We ran PBE on HfZr2SnO8 (space group Amm2) (+1% biaxial strain in the (010) plane, other dimensions held) and found that its total energy per atom referenced to zero strain is 1.984 meV atom⁻¹ and its average in-plane normal stress (+ tensile, − compressive) is 3.128 GPa.
We ran PET-OMat-S (machine-learned potential) on Ag2Li2Ta3NbO12 (space group R3) (+1.6% biaxial strain in the (0001) plane) and found that its total energy per atom referenced to zero strain is 3.564 meV atom⁻¹ and its average in-plane normal stress (+ tensile, − compressive) is 2.913 GPa.